DFT results

compound	space group	functional	result
CeCrS3	Pnma	r²SCAN	m_h* along b 2.3 mₑ
RbTl2VCl6	R-3	r2SCAN+U+rVV10	m_h* (ab plane) 3.7 mₑ; effective mass of holes in the c direction 20 mₑ
MgNiCo5O12	No. 1	r2SCAN+U+rVV10	hole effective mass m_h* at 13° from [010] 7.1 mₑ; hole effective mass at 16 degrees from the direction perpendicular to the bc plane 7.6 mₑ
BaAg4Br6	I-42m	r2SCAN+rVV10	m_h* (ab plane) 1.3 mₑ; effective mass of holes in the c direction 7.3 mₑ
Ca4PtO6	No. 167	r²SCAN	m_h* (ab plane) 3.7 mₑ; effective mass of holes in the c direction 5.6 mₑ
Na2MgThTe4	No. 10	r2SCAN+rVV10	hole effective mass at 8° from the a axis 0.39 mₑ; m_h* along b 2.3 mₑ; hole effective mass at 8 degrees from the direction perpendicular to the ab plane 2.8 mₑ
Ba3Sr2Ca4Mg3Si6O24	No. 143	r²SCAN	m_h* (ab plane) 17 mₑ; effective mass of holes in the c direction 9.9 mₑ
Rb3MnCl6	No. 14	r2SCAN+U+rVV10	m_h* along b 2.6 mₑ; hole effective mass along [100] 3.3 mₑ
ordered Cs1.5Rb0.5ZnGe	No. 6	r²SCAN	hole effective mass at 13° from the a axis 0.70 mₑ; m_h* along b 0.76 mₑ; hole effective mass at 13 degrees from the direction perpendicular to the ab plane 3.5 mₑ
Li3Y2ScTe6	No. 12	r2SCAN+rVV10	hole effective mass along [100] 0.50 mₑ; m_h* along b 0.51 mₑ; effective hole mass along the ab-plane normal 0.71 mₑ
SbBrO2F6	P2/c	r2SCAN+rVV10	hole effective mass at 2° from the a axis 5.7 mₑ; m_h* along b 14 mₑ
C16H12CdN6O4	No. 15	r2SCAN+rVV10	hole mass along an axis tilted 20° from [101] 6.1 mₑ; m_h* along b 22 mₑ
LaPrI6	Amm2	r2SCAN+rVV10	hole effective mass along [100] 0.32 mₑ; effective mass of holes in the c direction 1.7 mₑ; m_h* along b 2.5 mₑ
SrTiVO5	No. 15	r2SCAN+U	m_h* along b 1.8 mₑ; hole mass along an axis tilted 16° from [101] 2.3 mₑ; hole mass along an axis tilted 12° from [10−1] 6.2 mₑ
K3AgPu2O9	No. 164	r²SCAN	m_h* (ab plane) 5.0 mₑ; effective mass of holes in the c direction 3.4 mₑ
Ca2SnO4	Pccn	r²SCAN	m_h* along b 3.4 mₑ; hole effective mass along [100] 4.1 mₑ; effective mass of holes in the c direction 14 mₑ
KNiFeF6	No. 149	r2SCAN+U	m_h* (ab plane) 33 mₑ
Na2TlBO3	No. 59	r²SCAN	hole effective mass along [100] 0.41 mₑ; m_h* along b 1.9 mₑ; effective mass of holes in the c direction 2.9 mₑ
C2H10Li2N2O8S2	No. 15	r2SCAN+rVV10	m_h* along b 18 mₑ; hole mass along an axis tilted 29° from [101] 35 mₑ; hole mass along an axis tilted 4° from [10−1] 43 mₑ
ZnAl2Te2Se2	No. 1	r2SCAN+rVV10	hole mass along an axis tilted 19° from [1−11] 0.31 mₑ; hole effective mass at 5° from the a axis 1.5 mₑ; effective mass of holes at 17° to the ac-plane normal 4.8 mₑ
K2PbUTe4	No. 10	r2SCAN+rVV10	m_h* along b 0.44 mₑ; m*_h (∥ [101]) 43 mₑ
LaSc(PO4)2	No. 164	r²SCAN	m_h* (ab plane) 1.5 mₑ; effective mass of holes in the c direction 35 mₑ
C3H5N	No. 62	r2SCAN+rVV10	m_h* along b 1.5 mₑ; effective mass of holes in the c direction 2.1 mₑ; hole effective mass along [100] 8.0 mₑ
Ac3FeO6	No. 36	r2SCAN+U	m_h* along b 4.9 mₑ; effective mass of holes in the c direction 5.6 mₑ; hole effective mass along [100] 17 mₑ
LiPuS2	No. 166	r²SCAN	m_h* (ab plane) 0.48 mₑ; effective mass of holes in the c direction 4.1 mₑ
Mn2O3F	No. 63	r2SCAN+U	m_h* along b 1.7 mₑ; hole effective mass along [100] 3.0 mₑ; effective mass of holes in the c direction 3.6 mₑ
defect chalcopyrite HgIn2Te4	No. 82	r2SCAN+rVV10	m_h* (ab plane) 0.43 mₑ; effective mass of holes in the c direction 0.54 mₑ
ordered LiCd0.5Zn0.5F3	No. 146	r²SCAN	m_h* (ab plane) 5.7 mₑ; effective mass of holes in the c direction 4.1 mₑ
BaCdB2O5	No. 5	r²SCAN	hole mass along an axis tilted 12° from [10−1] 2.2 mₑ; m_h* along b 3.4 mₑ; hole mass along an axis tilted 17° from [101] 7.9 mₑ
Ta4Pt5Sn5	No. 82	r²SCAN	m_h* (ab plane) 4.2 mₑ; effective mass of holes in the c direction 0.67 mₑ
Rb4Mg3F10	No. 139	r²SCAN	m_h* (ab plane) 9.2 mₑ
indium(I) tetrafluoroborate	No. 62	r²SCAN	hole effective mass along [100] 5.2 mₑ; m_h* along b 8.7 mₑ; effective mass of holes in the c direction 17 mₑ